First-principles data

According to r²SCAN+rVV10, TlKTe3 (space group #15) has a volumetric mass density of 5.94 g/cm³ and a cohesive energy E_c of 2.69 eV per atom. At the r²SCAN+rVV10 level, γ-Be2BO3F shows a volumetric mass density of 2.26 g/cm³, an energy relative to competing phases of -47 meV atom⁻¹ and a cohesive energy E_c of 6.39 eV per atom. According to r²SCAN, AlSrGeH (space group #156) has a volume of 19.4 Å^3/atom. At the r²SCAN+rVV10 level, BaAgTeF (space group #129) shows a net magnetization of 0.00 μB per atom. At the HSE06 level, TlSbAs2O8 (space group #147) shows a calculated energy band gap of 3.56 eV. According to G0W0@r²SCAN, SrNa4P2 (space group #166) (start: r²SCAN) has a minimum over k of E_c(k) − E_v(k) in r2SCAN-based G0W0 of 1.98 eV and an offset of the smallest direct gap above the band gap in G0W0 starting from r2SCAN of 0.02 eV. According to r²SCAN, LiPbP (space group P63mc) has a net magnetization of 0.00 μB per atom. According to PBEsol, Zn2Y (space group #74) has an ω_ln of 13.0 meV, a defect-free London length λ_L of 58 nm, a clean-limit coherence length of 956 nm and a product λ⟨ω²⟩ of EPC constant and mean square phonon frequency of 94 meV². According to HSE06, of the electrons alone, at long wavelengths, MoNaO3F (space group #12) has a refractive index anisotropy (Δn) of 0.278 and a real part of the refractive index of 1.658. According to r²SCAN, Ruddlesden-Popper Ba2ZrO4 (space group I4/mmm) has a ΔH_f of -3.38 eV per atom. At the r²SCAN level, Sc2YSe3Cl3 (space group #59) shows a high-frequency dielectric constant ε_∞ (r2SCAN) of 5.20. At the PBEsol level, NaAu4Al4 (space group I422) shows a calculated energy band gap of 0.00 eV. At the r²SCAN level, Nb2TiSr3O10 (space group #63) (remark: without LO-TO splitting) shows a maximum zone-center phonon frequency (no LO-TO splitting) of 845 cm⁻¹. According to r²SCAN+rVV10, Ga2Ca2O2Se3 (space group #164) has a ΔH_f of -1.89 eV per atom. At the r²SCAN+rVV10 with independent particles and HSE06's gap, where absorption reaches 1 per μm level, ZrRb2Te2Se (space group #36) (gap: HSE06, wavelength: 589, thickness: 500) shows a photon energy at α = 1 × 10⁴ cm⁻¹ of 1.87 eV. At the r²SCAN+rVV10 level, PbF2 (space group #225) shows a static dielectric constant κ of 26.9. In experiments on PbF2 (Fm-3m), the static permittivity is 29 (fluorite, single crystal, 298 K).